1. Al-doped tetragonal (P42/nmc) ZrO2 with Al on 6.25% of cation sites and compensating vacancies on 1.56% of O sites, epitaxially strained to the (001) plane of the polar phase at -1% biaxial strain, in its own lowest-energy orientation, single Zr30Al2O63 SQS: r2SCAN+rVV10 (remark: this method missed its lab check) mean static dielectric constant at fixed strain 37.3, out-of-plane static dielectric constant (constant strain, c axis in plane) 47.8, ε_min^S (static, smallest principal value) 18.9, intermediate principal low-frequency dielectric constant at constant strain, ionic plus electronic 44.7, highest principal static k value at fixed strain 48.2
2. gaseous Zr(vinyl)(OMe)3, name: trimethoxo(vinyl)zirconium: ωB97M-V without VV10//ωB97X-D3(BJ) permanent dipole moment 2.04 D
3. hydrogenated amorphous silicon carbon nitride (SiCN:H) with 39 at.% H (model composition Si36N22C28H54), reaction Si-CH3 + NH3 → Si-NH2 + CH4 of one molecule with one Si-CH3 bond, one representative site, d(Si–C) = 1.87 Å, attacked Si bound to 2 N + 2 C, leaving C to 3 H + 1 Si, ∠Si–C–X = 110°, 111°, 113°: PBE0-D3(BJ) on r2SCAN+rVV10 geometries (remark: barely checked against measurements; the glass is a bond-switching model; probably about 0.2 eV too low, to judge by coupled cluster on molecules) ΔE‡ (relative to the separated gas molecule and glass) 2.08 eV, activation energy relative to the molecule's lowest-energy state next to the bond 1.83 eV
4. non-crystalline Ga-Zn oxide of metal composition Ga:Zn = 2:1, Ga atom (neighbours O at 1.86, 1.86, 1.95 and 1.98 Å; nearest metal Ga at 2.81 Å; 1.9 Å from the defect) at an O vacancy (charge +1; the missing O was bonded to 3 Ga; nearest metals Ga at 1.8 Å, Ga at 1.9 Å, Ga at 2.7 Å, Ga at 3.4 Å and Zn at 3.4 Å): r²SCAN (remark: not checked against measurements; a learned potential made the glass; this method's Ga and In couplings were 30 to 70% too small in two measured radicals; the isotropic part lacks core polarization; this form is never the stable one in HSE06) isotropic hyperfine parameter for ⁶⁹Ga 1118 MHz, smallest-magnitude principal value of the ⁶⁹Ga hyperfine tensor 1081 MHz, principal ⁶⁹Ga HFCC (middle in magnitude) 1084 MHz, ⁶⁹Ga hyperfine principal value (largest in magnitude) 1189 MHz